{"compound": "underdense amorphous InGaZnO4 of density 5.24 g/cm³", "system": "Zn atom (bonded to 4 O; 3.42 Å from the defect) at interstitial H (charge +1; as a hydroxyl; nearest metals Zn at 2.4 Å, In at 2.6 Å, In at 2.9 Å, In at 3.1 Å and Ga at 3.2 Å)", "method": "HSE06 on r2SCAN geometries", "remark": "such values missed their lab check; a learned potential made the glass; the sign means little, as η is near 1", "quadrupole coupling C_Q of ⁶⁷Zn [MHz]": -14.3}